With PBEsol, we obtain for a cobalt atom occupying an osmium lattice site (Co_Os) in Y₄OsBr₄ (No. 15) (1 in 4) a net spin moment of the cell of 1 μB and a largest spin moment on one atom of 0.936 μB.
Calculations on VWSi₄ (No. 123) with PBEsol yield a volume of 13.0 Å³/atom.